Calculations on the dissociation step *NH2NH → *NH2 + *NH on the (100) facet of HfN terminated by both Hf and N with r²SCAN+rVV10//rev-vdW-DF2 (remark: the same calculation in rev-vdW-DF2 missed its lab check; the program warned about an electronic state) yield an activation energy from the adsorbed reactant of 0.71 eV.
With RPBE//rev-vdW-DF2, we obtain for the transfer of one C2H5 group from adsorbed Al(Me-amd)(C2H5)2 to the Al/Ir-terminated IrAl(110) surface to leave adsorbed Al(Me-amd)(C2H5) (Me-amd: N,N'-dimethylacetamidinate) (remark: the top lies below the separated reactants or products) an activation energy from the adsorbed reactant of -0.13 eV and an E_TS − E(gas-phase reactant) of -0.15 eV.
Calculations on RuCl2(CO)2* dissociation to RuCl2(CO)* + CO* over the Ru/Si-terminated CsCl-type RuSi(110) slab with rev-vdW-DF2 (remark: this method missed its lab check; further bonds break past the saddle) yield an activation energy from the adsorbed reactant of 0.74 eV.
With rev-vdW-DF2, we obtain for C2H4(ads) → CH2CH(ads) + H(ads) on Ru(0001) at a CH precoverage of 9.8 nm⁻² (1.02 nm² cell) (remark: this method missed its lab check on clean surfaces' barriers) an activation energy from the adsorbed reactant of 0.53 eV, a reverse E_a relative to isolated adsorbed products of 0.81 eV and a change in apparent activation energy relative to the clean surface, both measured from the gas phase of 0.60 eV.